r2SCAN meta-GGA gives Ga3B2As4Sb (Cm) a min. optical phonon freq. at Γ (imag. as negative) of 56.21 cm-1.

SevenNet-0 (machine-learned potential) predicts that orthorhombic HfZrCoNi (Amm2) has a min. optical phonon freq. at Γ (imag. as negative) of 84.08 cm-1.

PET-MAD-S 1.6 (machine-learned potential) predicts that rhombohedral PbGeSeTe (R3m) has a min. optical phonon freq. at Γ (imag. as negative) of 45.81 cm-1, a directionally averaged lattice thermal conductivity κ_L at room temperature of 1.270 W/m-K, a κ_ph(300 K) perpendicular to the c axis of 1.453 W/m-K, a lattice contribution to the c-axis thermal conductivity at room temperature of 0.903 W/m-K and a κ_l,avg (300 K, no isotope scattering) of 1.277 W/m-K.

DFT (PBEsol) gives monoclinic Zn₂CdHgS₃Se (Pm) (+2.4% biaxial strain in the (001) plane) a min. optical phonon freq. at Γ (imag. as negative) of 30.11 cm-1.

r2SCAN+D3(BJ) predicts that hexagonal titanium diselenide (P6₃mc) (-1.6% biaxial strain in the (0001) plane) has a min. optical phonon freq. at Γ (imag. as negative) of 22.70 cm-1.

DFT (PBEsol) predicts that rhombohedral SnGe₃Si₆ (R3m) has a min. optical phonon freq. at Γ (imag. as negative) of 46.61 cm-1.

rVV10 predicts that Zr2SiAsTe2 (P-4m2) (+1.5% biaxial strain in the (001) plane) has a min. optical phonon freq. at Γ (imag. as negative) of 63.55 cm-1.

PBEsol+D3(BJ) predicts that A-type lanthanum oxide has a min. optical phonon freq. at Γ (imag. as negative) of 108.6 cm-1, a mean electronic dielectric constant ε_∞ of 4.918, a n_∞ (orientational average) of 2.218 and a birefringence (n_e − n_o) of -0.010. Experimentally, La2O3 (P-3m1) has an electronic permittivity of 4 (refractive index squared) and a refractive index of 2.03 (at 589 nm, only one index listed).

r2SCAN meta-GGA predicts that monoclinic CuNiGe₃O₈ (Cm) (-0.75% biaxial strain in the (100) plane) has a min. optical phonon freq. at Γ (imag. as negative) of 159.5 cm-1.

GFN1-xTB (tight binding) gives 3R-NbSe2 (R3m) (-1.5% uniaxial strain along [11-20], other dimensions held) (remark: doubtful: it relaxed to a cell whose proportions differ from the given one's by over 8%) a min. optical phonon freq. at Γ (imag. as negative) of 98.48 cm-1.

HSE12s gives trigonal SrMgCu₂Ag₂ (P-3m1) a min. optical phonon freq. at Γ (imag. as negative) of 55.05 cm-1.

HSE06 hybrid DFT gives YPt2Si2 (I4/mmm) a min. optical phonon freq. at Γ (imag. as negative) of 57.64 cm-1.